Computed values

non-crystalline In-Ga oxide of metal composition In:Ga = 1:2, Ga atom (neighbours O at 1.83, 1.86, 1.89 and 1.98 Å; H at 2.11 Å; nearest metal Ga at 3.08 Å; 2.11 Å from the defect) at interstitial H (charge 0; as H on metal; nearest metals Ga at 2.1 Å, Ga at 2.5 Å, In at 2.5 Å, Ga at 2.6 Å and Ga at 3.1 Å) by HSE06 on r²SCAN geometries (remark: a learned potential made the glass; this method's Ga and In couplings were 30 to 70% too small in two measured radicals; the isotropic part lacks core polarization; this form is never the stable one in HSE06) -> isotropic ⁶⁹Ga hyperfine coupling -122 MHz, principal ⁶⁹Ga hyperfine value (smallest in size) -112 MHz, principal ⁶⁹Ga hyperfine value (middle in size) -125 MHz, principal ⁶⁹Ga hyperfine value (largest in size) -127 MHz